DFT results

We ran PET-OMat-S (machine-learned potential) on CdCuO2 (Pmc21, no. 26) (remark: doubtful: it relaxed to a cell whose proportions differ from the given one's by over 8%) and found that its bulk modulus is 77 GPa. We ran PW91 on BiPd (R-3m, no. 166) and found that its calculated band gap is 0.00 eV. In experiments on BiPd (orthorhombic, Cmc21), the band gap is 0 eV (a metal, no gap). When O3-sodium cobalt oxide (+3% uniaxial strain along [1-100]) is calculated with DFT (PBEsol), the volume is 9.4 Å³ per atom. We ran B3LYP on 1T-tin diselenide and found that its calculated band gap is 1.38 eV. Experiment gives SnSe2 (P-3m1) a band gap of 1.0 eV (n-type).